CrIn<sub>2</sub>Se<sub>4</sub> (space group Imma, orthorhombic), neutral In on the Se site (next to 2 Cr and 2 In), supercell size: 28 atoms
functional: r2SCAN
average outward relaxation of the first-neighbor shell around the defect: 0.136 Å
maximum host-atom displacement Δr<sub>max</sub>: 0.260 Å

CsCl-type ScPd, neutral O in an interstitial position, 32-site supercell, μ_Sc at the Sc-rich limit
functional: vdW-DF2
remark: doubtful: it includes the strain energy of another functional's geometry
energy of formation: -3.51 eV

(1 0 0) Zn<sub>2</sub>Ge<sub>3</sub>O<sub>8</sub> surface (space group C2/m, monoclinic), 4.8-Å-thick slab
functional: PBEsol
E<sub>surf</sub>: 0.52 J/m²

BeZnTe2, (010) film, about 8 Å thick ({11-20} on the underlying hexagonal axes)
functional: mBEEF
E<sub>vac</sub> − E<sub>VBM</sub>: 5.87 eV

Ta<sub>2</sub>Nb<sub>5</sub> (space group R-3m, rhombohedral)
functional: PBEsol
calculated band gap E<sub>g</sub>: 0.00 eV

ordered In<sub>0.75</sub>Ga<sub>0.25</sub>Te (space group Pmmm, orthorhombic)
functional: r2SCAN
density of states within about 0.4 eV of the Fermi energy: 0.380 states/eV per atom

Ti<sub>3</sub>As (space group I-4, tetragonal)
functional: PBEsol
density of states within about 0.4 eV of the Fermi energy: 0.903 states/eV per atom

Nb5Ir4Pd (space group P4/mmm)
functional: SevenNet-0 (machine-learned potential)
G<sub>Hill</sub>: 45.95 GPa
VRH Young's modulus: 129.3 GPa
elastic tensor component C<sub>11</sub>: 259.6 GPa
elastic tensor component C<sub>12</sub>: 194.4 GPa
elastic tensor component C<sub>13</sub>: 220.7 GPa
elastic tensor component C<sub>33</sub>: 337.1 GPa

BaCaCdPAs (space group Cmc2<sub>1</sub>, orthorhombic)
functional: r2SCAN
directional harmonic mean hole mass ⟨1/m<sub>h</sub>*⟩⁻¹: 0.439 m_0
G<sub>Hill</sub>: 29.18 GPa
VRH Young's modulus: 72.23 GPa
isotropic Poisson ratio (VRH): 0.238
polycrystalline longitudinal sound velocity: 4.228 km s⁻¹
polycrystalline shear wave velocity: 2.480 km s⁻¹

(1 1 0) Ru<sub>2</sub>NiCu surface (space group P4/mmm, tetragonal), 9.0-Å-thick slab
functional: LDA
density of states within about 0.2 eV of the Fermi energy: 1.425 states/eV per atom

(1 0 0) AlHfNbO<sub>6</sub> surface (space group P4<sub>2</sub>nm, tetragonal), 9.3-Å-thick slab
functional: r²SCAN+rVV10
CBM depth below vacuum: 4.86 eV

Hg6ZnCdTe8 (space group P1)
functional: PET-MAD-S 1.6+D3(BJ) (machine-learned potential)
G<sub>Hill</sub>: 12.48 GPa
VRH Young's modulus: 34.10 GPa
highest phonon frequency at q = 0 for the cell used in the calculation: 171.8 cm-1
excess enthalpy over a mechanical mixture of Pc Hg<sub>3</sub>ZnTe<sub>4</sub> and Pc Hg<sub>3</sub>CdTe<sub>4</sub>: 0.220 meV/atom
isotropic Poisson ratio (VRH): 0.366
polycrystalline longitudinal sound velocity: 2.831 km s⁻¹

(1 0 0) BaAg<sub>2</sub>GaSn surface (space group P4/nmm, tetragonal), 4.7-Å-thick slab
functional: HSE06
remark: doubtful: it includes the strain energy of another functional's geometry
E<sub>surf</sub>: 0.61 J/m²

(0 1 0) In<sub>4</sub>GaPSb<sub>4</sub> surface (space group Cm, monoclinic), 8.9-Å-thick slab
functional: HISS
calculated smallest direct gap: 1.713 eV

(1 0 0) LaRh<sub>2</sub>B<sub>2</sub>N surface (space group I4/mmm, tetragonal), 7.7-Å-thick slab
functional: r²SCAN+rVV10
E<sub>surf</sub>: 2.28 J/m²

MgCd2ZnSe4 (space group P-42m), neutral Zn-on-Cd antisite, 32-atom cell, from the pure elements
functional: PET-OMAD-S (machine-learned potential)
energy of formation: -0.15 eV